{"formula": "diamond cubic Si", "case": "complex of a nitrogen substitutional and a zinc substitutional (N_Si–Zn_Si), charge 0, spin 1/2, about Cs symmetry, nucleus: Si with 4 Si at 2.36 to 2.37 Å, 3.85 Å from the atom with the most spin, mean of 2 alike", "xc": "PBEsol on HSE06 geometries", "remark": "the isotropic part lacks core polarization", "A_iso(²⁹Si) [MHz]": -5.10, "axial component b of the ²⁹Si hyperfine tensor (A∥ = a + 2b) [MHz]": -2.39}